Calculated properties

CuGe2O5 in Pmma / r2SCAN+rVV10 / crystallographic density D$_x$: 6.19 g/cm3 / energy relative to competing phases: 63 meV per atom / atomisation energy per atom: 4.88 eV atom⁻¹